Simulation summary

a collision-limit estimate on r2SCAN-D4//PBE0-D3(BJ) predicts that the gas-phase reaction MnCp(C2Me2)(CO)2 → MnCp(CO)2 + butyne (C2Me2: 2-butyne, butyne: 2-butyne) (remark: not checked against measurements; a ground state's spin is unsure) has a log10 of an upper bound on the high-pressure rate constant in s⁻¹ (200 °C) of 4.8, a log10 of an upper bound on the high-pressure rate constant in s⁻¹ (300 °C) of 7.4 and a log10 of an upper bound on the high-pressure rate constant in s⁻¹ (400 °C) of 9.3.